First-principles data

formula	symmetry	functional	result
I2BrF	C2/m	HSE06+D3(BJ)	electron band mass 0.77 m₀
orthorhombic TiNiCu	#63	PBEsol	elastic-constant Debye temperature T_D 375.5 K